Computed values

Task: estimate the r2SCAN+rVV10 result for NOB$_{2}$F$_{7}$(011) (space group P1).
Answer: surface energy 0.1 J m⁻²

Q: What does r2SCAN+rVV10 give for the (131) surface of neodymium hafnium sulfide (NdHf$_{3}$S$_{6}$) (space group C2/m)?
A: The surface energy is 0.7 J m⁻².

Q: What does DFT (r2SCAN) give for the (001) surface of dysprosium aluminum boride (DyAlB$_{4}$) (space group Pbam)?
A: The surface energy is 2.2 J m⁻².

Q: What does r2SCAN+rVV10 give for the (01-12) surface of Sb2As (space group P-3m1)?
A: The surface energy is 0.4 J m⁻².

Task: estimate the r2SCAN+rVV10 result for chalcopyrite silver indium sulfide(110).
Answer: surface energy 0.6 J m⁻²

Q: What does DFT (r2SCAN) give for the (121) surface of BiNbO4 (space group C2/c)?
A: The surface energy is 0.5 J m⁻².

Q: What does DFT (r2SCAN) give for the (310) surface of strontium titanium niobium oxide (Sr$_{4}$TiNb$_{3}$O$_{12}$) (space group Im-3m)?
A: The surface energy is 1.4 J m⁻².

Task: estimate the r2SCAN+rVV10 result for the (11-20) surface of YBiZrO5 (space group R3m).
Answer: surface energy 0.8 J m⁻²

Q: What does DFT (r2SCAN) give for the (010) surface of Ir2SnSb4Te (space group Pnnm)?
A: The surface energy is 0.9 J m⁻².

Q: What does DFT (r2SCAN) give for Ni$_{4}$SiB(001) (space group P2$_{1}$/m) (no spin)?
A: The surface energy is 2.2 J m⁻².

Q: What does DFT (r2SCAN) give for the (100) surface of ruthenium osmium silicide (RuOs$_{3}$Si$_{4}$) (space group Im-3m)?
A: The surface energy is 2.0 J m⁻².

Task: estimate the DFT (r2SCAN) result for the (201) surface of yttrium tantalum nitride (Y$_{4}$TaN$_{5}$) (space group C2/m).
Answer: surface energy 1.5 J m⁻²

Task: estimate the DFT (r2SCAN) result for the (001) surface of magnesium zinc oxide (Mg$_{31}$ZnO$_{32}$) (space group P4/mmm).
Answer: surface energy 1.1 J m⁻²

Task: estimate the DFT (r2SCAN) result for the (11-22) surface of LiSrAlSb2 (space group P3m1).
Answer: surface energy 0.6 J m⁻²

Q: What does DFT (r2SCAN) give for AlCuSi$_{2}$As$_{4}$(110) (space group Pc) (remark: may be polar)?
A: The surface energy is 0.7 J m⁻².

Q: What does DFT (r2SCAN) give for Mg$_{2}$NaKH$_{2}$F$_{4}$(010) (space group Immm)?
A: The surface energy is 0.5 J m⁻².

Task: estimate the r2SCAN+rVV10 result for the (210) surface of mercury cadmium sulfide (HgCd$_{3}$S$_{4}$) (space group P-43m).
Answer: surface energy 0.6 J m⁻²

Task: estimate the DFT (r2SCAN) result for the (011) surface of Na4GaAlTa2O10 (space group Pmc21).
Answer: surface energy 1.1 J m⁻²

Q: What does DFT (r2SCAN) give for the (210) surface of RbTeO3 (space group Fm-3m) (remark: perhaps lowered by a distortion)?
A: The surface energy is 0.3 J m⁻².

Q: What does DFT (PBEsol) give for the (221) surface of LiPtAl2 (space group Fm-3m)?
A: The surface energy is 1.4 J m⁻².

Q: What does r2SCAN+rVV10 give for the (010) surface of In4ZrTiSe10 (space group P1)?
A: The surface energy is 0.4 J m⁻².

Q: What does DFT (r2SCAN) give for the (100) surface of silver(II) oxide (AgO) (space group Pm-3n) (remark: perhaps lowered by a distortion)?
A: The surface energy is 1.0 J m⁻².

Task: estimate the r2SCAN+rVV10 result for Zn$_{4}$SbPI$_{2}$(105) (space group I-42m).
Answer: surface energy 0.5 J m⁻²

Q: What does DFT (r2SCAN) give for the (0001) surface of LuYCo4 (space group P-3m1)?
A: The surface energy is 1.4 J m⁻².